Compound, Space group, Method, Remark, Result
TbHoCl3, C2/m, HSE, 4f levels left out, calculated smallest valence-to-conduction band separation at the same k-point 1.37 eV
IOF3, P212121, HSE, -, calculated smallest valence-to-conduction band separation at the same k-point 4.93 eV; calculated band gap including spin-orbit coupling 4.51 eV; calculated minimum direct band gap with spin-orbit coupling 4.58 eV
PrTaO4, P21/c, HSE, 4f levels left out, calculated smallest valence-to-conduction band separation at the same k-point 5.30 eV; calculated band gap including spin-orbit coupling 5.12 eV; calculated minimum direct band gap with spin-orbit coupling 5.21 eV
Zr3Pt3As4, I-43d, HSE, -, calculated smallest valence-to-conduction band separation at the same k-point 1.73 eV; calculated band gap including spin-orbit coupling 1.53 eV; calculated minimum direct band gap with spin-orbit coupling 1.64 eV